First-principles data

Crystal	Symmetry	Theory	Result
AgAl2Fe	P4/mmm	DFT (r2SCAN)	unscreened Drude plasma frequency ħω_p 4.87 eV; lowest bare plasma energy over all polarisations 3.54 eV; energy of the lowest-lying plasmon 17.12 eV; −ε1/ε2 at 633 nm 0.13; fraction of incident sunlight absorbed by an opaque specimen 45 %; daylight transmittance of a 10 nm film 30 %
Cl6Rb2Ta	I4/mmm	r²SCAN+rVV10	theoretical lowest direct bandgap 0.39 eV; theoretical band-gap energy (incl. SOC) 0.36 eV